## amorphous HfO₂ surface bearing 6.7 OH groups per nm², tetrakis(dimethylamido)hafnium adsorbed on a full inhibitor layer of butanethiol (bound by BuSH + OH* → C4H9S* + H2O; 3.3 per nm²), 1.19 nm² cell, gas at 10 Pa
transition-state theory on optB88-vdW//r²SCAN+rVV10 results
remark: not checked against measurements; one patch of a glass that a learned potential made; with estimated vibrations
log10 of the equilibrium fractional coverage of the molecular (non-dissociated) precursor state at 250 °C, ignoring its reactions: -5.2